| formula | symmetry | theory | reflectance at 450 nm [%] | reflectance at 550 nm [%] | reflectance at 633 nm [%] | reflectance at 650 nm [%] |
|---|---|---|---|---|---|---|
| Cu2AgAu | Fm-3m, cubic | r²SCAN | 58 | 71 | 81 | 84 |
| Sr3Ir2Ga3 | Cmcm | r²SCAN | 50 | 51 | 47 | 47 |
| LaZn3Ge | Cmcm, orthorhombic | r²SCAN | 53 | 52 | 53 | 53 |
| Hf2MoZn | P4/mmm, tetragonal | r²SCAN | 52 | 48 | 50 | 51 |
| Ba2Zn3GaGe4 | P-4m2, tetragonal | r²SCAN | 56 | 52 | 52 | 52 |
| Ba3Pd2Bi7 | Cmmm, orthorhombic | r2SCAN+rVV10 | 53 | 56 | 58 | 58 |
| Ti2AlC | R3m, rhombohedral | r²SCAN | 43 | 44 | 45 | 44 |
| La2SnSe5 | Pbam, orthorhombic | r2SCAN+rVV10 | 34 | 32 | 33 | 32 |
| BaAu11Al | C2/m, monoclinic | r²SCAN | 51 | 63 | 68 | 69 |
| BaIr6Al12 | R-3m | r²SCAN | 44 | 41 | 37 | 35 |
| Ti2VRh9 | P4/mmm, tetragonal | r²SCAN | 72 | 69 | 67 | 67 |
| LaAc3N4 | Cmmm | r²SCAN | 21 | 21 | 22 | 22 |
| YAu2Ga | P63/mmc, hexagonal | r²SCAN | 43 | 43 | 48 | 50 |
| Sc4PtAl3 | P4/mmm | r²SCAN | 51 | 57 | 61 | 61 |
| Ca2Y3Te6 | C2/m, monoclinic | r2SCAN+rVV10 | 34 | 26 | 21 | 21 |
| SrAg5Se4 | Immm, orthorhombic | r²SCAN | 23 | 21 | 18 | 17 |
| Mg3AuZn2 | Cmmm | r²SCAN | 81 | 89 | 89 | 89 |
| Au6Zn | R-3m, rhombohedral | r²SCAN | 42 | 83 | 93 | 94 |
| BaHg3Sb | I4mm, tetragonal | r2SCAN+rVV10 | 52 | 55 | 52 | 51 |
| YAgAl | Pnma, orthorhombic | r²SCAN | 44 | 49 | 54 | 55 |
| Sr2PdGe | Amm2, orthorhombic | r²SCAN | 40 | 43 | 50 | 50 |
| Ca3NiSn4 | Pmmn, orthorhombic | r²SCAN | 52 | 50 | 48 | 49 |
| La3Ag2Sn | Cmmm, orthorhombic | r²SCAN | 46 | 51 | 53 | 54 |
| WMoNiRu | Pmmm, orthorhombic | r²SCAN | 65 | 62 | 63 | 63 |
| ZnTi6N4 | Cmcm, orthorhombic | r²SCAN | 50 | 54 | 57 | 57 |
| beta-YbPdSn | - | r²SCAN | 47 | 46 | 53 | 53 |
| Y2RhPtAl4 | Amm2, orthorhombic | r²SCAN | 48 | 54 | 57 | 58 |
| Sc3Cu3GeSi2 | P-62m, hexagonal | r²SCAN | 48 | 49 | 50 | 50 |
| CaAu2Sb | Fm-3m, cubic | r²SCAN | 56 | 61 | 71 | 72 |
| CaCu4Sn2 | I4/mcm, tetragonal | r²SCAN | 55 | 54 | 51 | 50 |
| Ta8NbW2 | C2/m | r²SCAN | 47 | 47 | 49 | 50 |
| pyrochlore lead metastannate | - | r²SCAN | 17 | 16 | 15 | 14 |